Simulation summary

[DFT-PBE] Ni9Al3C (P4/mmm, #123), at 3 GPa: volume strain εV = -1.609 %
[rev-vdW-DF2] InScPI (P4mm), at 1.5 GPa: volume strain εV = -6.052 %
[DFT-PBEsol] TaVSe5 (I4mm, #107), at 1 GPa: volume strain εV = -2.156 %
[DFT-PBE] Li4GaBSb2 (R-3m, #166), at 6 GPa: volume strain εV = -12.21 %
[DFT-PBEsol] TiMo4 (R-3m, #166), at 2 GPa: volume strain εV = -0.911 %
[DFT-PBEsol] TaIrCo2 (P4/mmm, #123), at 10 GPa: volume strain εV = -3.078 %
[DFT-r2SCAN] MgSr2TeO6 (P4/mmm, #123), at 6 GPa: volume strain εV = -4.616 %
[DFT-PBEsol] KNaFeF4 (I4mm, #107), at 3 GPa: volume strain εV = -5.339 %
[DFT-PBE] K4Cd2CS2 (P4/mmm, #123), at 2 GPa: volume strain εV = -8.725 %
[DFT-PBEsol] Na2AlBC2 (P-6m2), at 4 GPa: volume strain εV = -4.693 %
[DFT-PBEsol] Sb2PCl (P3m1, #156), at 3 GPa: volume strain εV = -5.725 %
[DFT-PBE] Co2HfSi2 (I4/mmm, #139), at 12 GPa: volume strain εV = -5.394 %
[DFT-PBE] VNbN2 (P3m1, #156), at 1.5 GPa: volume strain εV = -0.673 %
[DFT-PBE] Ge3C (R3m, #160), at 12 GPa: volume strain εV = -11.18 %
[DFT-PBEsol] ZnSnO3 (R32, #155), at 15 GPa: volume strain εV = -7.213 %
[DFT-PBEsol] Ge6O (P-31m), at 20 GPa: volume strain εV = -15.89 %
[DFT-r2SCAN] WC-type NbN (P-6m2), at 6 GPa: volume strain εV = -1.744 %
[DFT-r2SCAN] BeSc2P2S (P-6m2), at 6 GPa: volume strain εV = -7.405 %
[DFT-PBE] BaZnSe2 (P3m1, #156), at 0.5 GPa: volume strain εV = -1.857 %
[rev-vdW-DF2] AlBN2 (P3m1), at 6 GPa: volume strain εV = -2.578 %
[DFT-PBE] ZrNb3N4 (R-3m), at 4 GPa: volume strain εV = -1.324 %
[DFT-PBE] SrMgOS (R3m, #160), at 16 GPa: volume strain εV = -15.16 %
[DFT-PBE] KTaO2S (P4/mmm), at 20 GPa: volume strain εV = -10.91 %
[DFT (LDA)] Al4C2Ge (R3m, #160), at 16 GPa: volume strain εV = -12.18 %